DFT results

triclinic copper tungstate (space group P-1, no. 2), +3% strain along [001], no Poisson relaxation
functional: vdW-DF-C09
N(E) within ~0.4 eV of EF: 0.407 states/eV per atom

CaMg3Ti4N8 (space group P1, no. 1)
functional: HSE
calculated bandgap energy: 3.6 eV

C20H8S2 (space group P2_1/c, no. 14), at a pressure of 4.5 GPa
functional: DFT-LDA
electron band mass: 2.59 m_0

Cu2Bi2HfO4SeS (space group Cmcm, no. 63)
functional: r²SCAN
electron band mass: 0.25 m_0